First-principles data

At the hybrid DFT (HSE06) level, PdI2Br [#12] shows a calculated band gap of 0.3 eV.